Calculated properties

RbScMnCl6 in P312, no. 149 by revPBE0 => calculated electronic band gap 5.53 eV
ordered Sc2In0.5Al0.5 in P-6m2, no. 187, shear strain of +4.5% between the [0001] and [1-100] directions by DFT (PBEsol) => calculated electronic band gap 0.00 eV
ordered Ba0.25Ca0.75S in Cmmm, no. 65, shear strain of +4.5% between the [001] and [100] directions by DFT-LDA => calculated electronic band gap 1.99 eV
In4GaP4Sb in Imm2, no. 44, at p = 6 GPa by GW (G0W0 from r²SCAN) => calculated electronic band gap 1.24 eV
Mg3ZnO4 in R-3m by HSE06 hybrid DFT => calculated electronic band gap 5.14 eV
Ag2CdSnSe2Te2 in Fmm2, no. 42 by HSE06 hybrid DFT => calculated electronic band gap 0.38 eV
zinc-blende InP in F-43m by AM05 => calculated electronic band gap 0.57 eV [measured: band gap = 1.35 eV (sphalerite, at Γ)]
Fe2NiSn in F-43m by HSE06 hybrid DFT => calculated electronic band gap 0.00 eV
NaYAs2O7 in C2, no. 5 by HSE06 hybrid DFT => calculated electronic band gap 5.79 eV
Mg2CdZnTe4 in Cm, no. 8, +1.5% [010] uniaxial strain, lateral dimensions fixed by HSE06 hybrid DFT => calculated electronic band gap 2.27 eV
Ti3Cu4 in I4/mmm, no. 139, +1% [001] uniaxial strain, lateral dimensions fixed by HSE06 hybrid DFT => calculated electronic band gap 0.00 eV
Mg2ZnN2 in I4/mmm, no. 139, at p = 4 GPa by LC-ωPBE => calculated electronic band gap 6.11 eV
Fr4AgBr3 in Cmmm, no. 65 by r²SCANh => calculated electronic band gap 2.54 eV
Rb4HClBr2 in P2/m, no. 10, -3% [001] uniaxial strain by DFT (PBEsol) => calculated electronic band gap 3.52 eV
Ru2CdAl3 in Cmmm, no. 65 by LAK => calculated electronic band gap 0.00 eV
AuIn2 in Fm-3m, -0.5% biaxial strain in the (110) plane by DFT (PBEsol) => calculated electronic band gap 0.00 eV [measured: unstrained AuIn2 (Fm-3m): band gap = 0 eV (a metal, no gap)]